DFT results

[r²SCAN+rVV10] initially bare tetragonal SrTiO3(001), SrO-ended, after adsorbing 9.9 HF per nm², 1.21 nm² cell (remark: a rebuilt layer, which a real surface needn't reach; from a provisional projection): ICOHP before modification, averaged over the intact back bonds between Sr and lifted surface O bound to 2 added H = -0.74 eV, mean ICOHP per surviving O–Sr back bond on the modified surface (lifted surface O bonded to 2 of the added H atoms) = -0.75 eV